crystal & system & functional & QTAIM atomic charge of Hf in the ground state [e] & Δq$_{Bader}$(Hf) relative to the pristine bulk [e] \\
\hline
monoclinic HfO$_{2}$ & complex of an interstitial N atom and an interstitial N atom, charge +2, on the O site with 3 Hf at 2.04 to 2.14 Å, atom: Hf with 7 O at 2.00 to 2.24 Å and 2 N at 2.74 to 2.82 Å, 2.7 Å from the defect & r2SCAN meta-GGA & 2.59 & -0.06 \\